La at the Σ7 (321)[$\bar{1}$11] symmetric tilt grain boundary in bcc Mo, solute coverage of one atom per 0.93 nm²
functional: PBEsol
remark: the same calculation in r2SCAN missed its lab check
segregation energy from a substitutional site in bulk Mo (negative if bound) (most stable site): -2.24 eV

bromellite (BeO), $\mathrm{B_{i}}$ migration, path: the lowest for long-range travel, charge +3
functional: PBEsol
remark: depends on the cell's size; not checked against measurements
lowest principal value of the saddle's elastic dipole less the ground state's orientation average (positive if it expands the crystal): 6.7 eV
middle principal value of the saddle's elastic dipole less the ground state's orientation average (positive if it expands the crystal): 9.8 eV
highest principal value of the saddle's elastic dipole less the ground state's orientation average (positive if it expands the crystal): 12.8 eV

an extra Mn atom in amorphous HfSiO4, charge +1, Fermi level at mid-gap, mean over cells' lowest sites
functional: PBEsol on r²SCAN geometries
remark: not checked against measurements; a learned potential made the glass; charge or spin leaves the guest in some cells
solution energy (against bulk Mn): 1.37 eV
solution energy (against a free Mn atom): -3.19 eV

gas-phase dissociation NiH(dmamp) → Ni(dmamp) + H, dmamp: 1-dimethylamino-2-methyl-2-propoxo
functional: B2GP-PLYP-D3(BJ)//ωB97X-D3(BJ)
remark: not checked against measurements; spin-contaminated; an electronic state is unsure
bond dissociation energy at 0 K: 3.38 eV

amorphous In-Zn mixed oxide with a molar In-to-Zn ratio of 2:1, O atom (bonded to 3 In and 1 Zn; 3.90 Å from the defect) at an O vacancy holding two H (charge 0; as two H on metals; the missing O was bonded to 4 In; nearest metals In at 1.9 Å, In at 2.1 Å, In at 2.4 Å, In at 2.6 Å and In at 3.4 Å)
functional: r2SCAN
remark: such values missed their lab check; a learned potential made the glass
quadrupole coupling C_Q of ¹⁷O: 3.58 MHz
field-gradient asymmetry η: 0.21

6-cation-layer unsupported (010) slab of polar Pmn2_1 HfO$_{2}$, planes indexed using lattice constants 3.4, 5.1, 3.8 Å, after adsorption of 1 H$_{2}$O on each face of the 26 Å² cell
functional: r²SCAN+rVV10
remark: not checked against measurements; sensitive to the arrangement of H; the k-mesh can miss a band edge
ionisation energy (mean of both faces): 6.75 eV
electron affinity (mean of both faces): 2.00 eV
calculated band gap (counting any surface states): 4.75 eV

clean (0001) surface of β-Si$_{3}$N$_{4}$, C atom (bonded to 3 H and N; C-N 1.50 Å) of intact adsorbed Sn(NMe2)4, coverage 0.67 × 10¹⁴ cm⁻²
functional: HSE06 ΔSCF on r²SCAN+rVV10 geometries
remark: not checked against measurements; the surface is metastable, as it has a lower form
core-level C 1s binding-energy shift (relative to C bonded to 3 H and N in gaseous Sn(NMe2)4): -0.42 eV

hydroxylated wurtzite ZnO(0001), with 5.6 bridging OH per nm², surface O atom (bonded to H and Zn; accepting an H bond from O; 0.7 Å above the adsorbate-free surface's top heavy atom) beside reacted H2O2 (split into HO2 (on Zn) and H (on O)), coverage 0.92 per nm²
functional: r²SCAN ΔSCF on r²SCAN+rVV10 geometries
remark: the slab has an unscreened polarization field; other products may be lower
final-state (screening) part of the O 1s shift (relative to the substrate's own line): 1.43 eV

reaction Hf(NH2)Cp2* → Hf(NH2)(Cp)* + (Cp)* on Hf/N-terminated HfN(100)
functional: r²SCAN+rVV10//rev-vdW-DF2
remark: the same calculation in rev-vdW-DF2 missed its lab check
activation barrier from the adsorbed reactant: 0.08 eV

the reaction CCHCHCHCHC* → CCHCHCHCC* + H* on Ir(111) precovered with 3.9 N per nm², 1.03 nm² cell
functional: RPBE//rev-vdW-DF2
remark: not checked against measurements; the layer rearranges into a higher form than its reference, and a lower one may exist
reaction energy (each species adsorbed separately): 0.15 eV

α-Bi$_{2}$Te$_{3}$, $\mathrm{Na_{i}}$
functional: r²SCAN+rVV10 with HSE06 band edges
remark: a lower state may be missing; this method missed its lab check
highest stable charge: 1 e
lowest stable charge: 0.00 e

low quartz (SiO$_{2}$), ($\mathrm{B_{Si}}$–$\mathrm{Hf_{Si}}$) defect complex, most stable geometry for each charge state
functional: HSE06
remark: the supercell may bias an open shell's anisotropy; it may have changed its form; not checked against measurements
change in formation energy at +2% biaxial strain in the (001) plane (charge 0): -36 meV